formula & symmetry & case & functional & remark & result \\
\hline
MnRh6Al5 & Cmmm & (010) surface, 6.3 Å film & MACE-MPA-0 (machine-learned potential) & - & surface energy 1.93 J/m² \\
Cs2TeCl4Br2 & I4/mmm & neutral Cs vacancy, 36-atom cell & DD-PBE0 & - & largest spin moment on one atom 0.057 μB \\
Cd2 Cs1 Li2 Rb1 Te4 & C222 & - & MS2 & - & mean electron mass 0.20 electron masses \\
Cd4 Pt2 Sr1 & P4$_{2}$/mnm & neutral Sr-on-Pt antisite defect (SrPt), 28 atoms per supercell, pure elements as reference & MS-PBEl & doubtful: it includes the strain energy of another functional's geometry & defect formation energy 2.16 eV \\
Hf5 Si3 & P6$_{3}$/mcm & Ga-for-Si substitution (GaSi), 1/12 substitution & optB86b-vdW & doubtful: it includes the strain energy of another functional's geometry & substitution energy 0.67 eV \\
ordered ZnS$_{0.2}$Te$_{0.8}$ & Cm & I-for-Te substitution (ITe) (site 2 of 2), 1/12 substitution & r²SCAN+rVV10 & - & substitution energy 1.27 eV \\
MgYPd & P-62m & (10-10) surface, 6.4 Å film & hybrid DFT (HSE06) & - & density of states within about 0.2 eV of the Fermi level 0.630 states/eV per atom \\
Ge1 Mo3 Nb3 Sn1 & R3 & neutral N interstitial ($\mathrm{N_{i}}$), 32-site supercell & WC & - & density of states within about 0.4 eV of the Fermi level 0.475 states/eV per atom \\
Bi1 Co1 Cu1 In1(110) surface & Pmc2$_{1}$ & film thickness 6.4 Å & DFT-PBEsol & - & surface energy 0.61 J/m² \\
Pd1 Sc2 Si2(100) surface & P4/mbm & film thickness 6.3 Å & TM & - & density of states within about 0.2 eV of the Fermi level 0.767 states/eV per atom \\
Ag3 Pd1 & P6$_{3}$/mmc & neutral Pd-on-Ag antisite defect (PdAg), 24-atom host supercell, Pd-rich regime & PET-MAD-S 1.6 (machine-learned potential) & - & defect formation energy 0.05 eV \\
CaLaSi2 & Cmcm & (001) surface, 9.8 Å film & hybrid DFT (HSE06) & - & density of states within about 0.2 eV of the Fermi level 0.421 states/eV per atom \\
Al1 Ga1 In6 N8 & Cm & neutral vacancy on the In sublattice (VIn) (site 6 of 6), 32-site supercell & r²SCAN+D3(BJ)-ATM & - & net spin moment of the cell 3 μB; largest spin moment on one atom 0.680 μB \\
AuAg5 & P4/mmm & (110) surface, 8.1 Å film & hybrid DFT (HSE06) & - & theoretical band gap 0.00 eV \\
ordered GaTe$_{0.5}$Se$_{0.5}$ & P6$_{3}$mc & 2D sheet, 2-layer stack & rev-vdW-DF2 & doubtful & ionization potential 5.67 eV \\
Ag1 Ba1 P1(11$\bar{2}$0) surface & P6$_{3}$/mmc & film thickness 6.6 Å & r²SCAN+SOC & - & surface energy 0.87 J/m² \\